DFT results

According to G₀W₀@r2SCAN, with spin-orbit coupling where it matters, averaged at 300 K, over all directions, monoclinic Ba2GeP2 in #14 has a direction-averaged hole mass from G0W0 of 1.03 m_0.
According to G₀W₀@r2SCAN, with spin-orbit coupling where it matters, averaged at 300 K, over all directions, calcite-type scandium borate has a direction-averaged hole mass from G0W0 of 2.98 m_0.
According to G₀W₀@r2SCAN, with spin-orbit coupling where it matters, averaged at 300 K, over all directions, monoclinic Ag2HgGeTe2Se2 in #5 (start: r²SCAN, carriers: holes) has a direction-averaged hole mass from G0W0 of 0.507 m_0.
According to G₀W₀@r2SCAN, with spin-orbit coupling where it matters, averaged at 300 K, over all directions, rhombohedral Ba3Sc4O9 (barium scandium oxide) in #148 (start: r²SCAN, carriers: holes) has a direction-averaged hole mass from G0W0 of 1.79 m_0.